DFT results

HfPt7 (space group I4/mmm), (100) surface, 3.9 Å film by HSE06 (remark: doubtful: it includes the strain energy of another functional's geometry) -> surface energy γ 2.2 J/m2
EuPdGe3 (space group I4mm), (100) surface, 4.4 Å film by HSE06 (remark: doubtful: it includes the strain energy of another functional's geometry) -> surface energy γ 0.8 J/m2